Simulation summary

According to r2SCAN+rVV10, a Cl atom (in C3H7Cl2Si; bonded to Si, and to Cu of the surface) of reacted Si(nPr)Cl3 (split into C3H7Cl2Si (on Cu and O) and Cl (on Cu)) on clean Cu2O(111) (θ = 0.81 nm⁻²) (remark: another termination may be more stable; the surface is metastable, as it has a lower form; includes a rearrangement of the slab; other products may be lower) has an interatomic distance between bonded Cl and Si atoms of 2.15 angstrom, a Cl(adsorbate)-Cu(surface) bond distance of 2.23 angstrom and a height above the topmost non-hydrogen atom of the adsorbate-free surface of 1.5 angstrom.
At the r2SCAN+rVV10 level, a Cl atom (in Cl2HSi; bonded to Si, and to Si of the surface) of reacted SiHCl3 (split into Cl2HSi (on N and Si) and Cl (on Si)) on bare (0001)-oriented β-Si3N4 surface (θ = 0.67 nm⁻²) (remark: the surface is metastable, as it has a lower form; other products may be lower) shows an interatomic distance between bonded Cl and Si atoms of 2.17 angstrom, a Cl(adsorbate)-Si(surface) bond distance of 2.32 angstrom and a height above the topmost non-hydrogen atom of the adsorbate-free surface of 1.7 angstrom.
According to r2SCAN+rVV10, a Cl atom (bonded to Si, and to Ru of the surface; one of 2 alike) of intact adsorbed SiMeCl3 on bare Ru(0001) (coverage 0.99 per nm²) (remark: at best metastable, as a reacted form is lower) has an interatomic distance between bonded Cl and Si atoms of 2.07 angstrom, a Cl(adsorbate)-Ru(surface) bond distance of 2.62 angstrom and a height above the topmost non-hydrogen atom of the adsorbate-free surface of 2.6 angstrom.